Calculated properties

single Cu adatom on a bilayer of Rh adopting the in-plane lattice of Cu(111) by transition-state theory on RPBE (remark: not checked against measurements; the adatom is partly embedded, or the surface buckles under it; probably depends on the cell's size; the added element's arrangement is assumed; the prefactor is assumed, and may be tenfold off; only a scale, as the barrier is under 3 kT) -> Γ_hop per path in the easiest direction at 25 °C 3.5e+11 s⁻¹, Γ_hop per path in the easiest direction at 100 °C 7.8e+11 s⁻¹, Γ_hop per path in the easiest direction at 250 °C 2.1e+12 s⁻¹, Γ_hop per path in the easiest direction at 400 °C 3.9e+12 s⁻¹